crystal & symmetry & case & theory & remark & surface energy per unit area [J m⁻²] \\
\hline
Ta3WMo2 intermetallic & Cmmm & (100)-oriented surface, 4.6 Å slab & HSEsol+SOC & doubtful: it includes the strain energy of another functional's geometry & 3.13 \\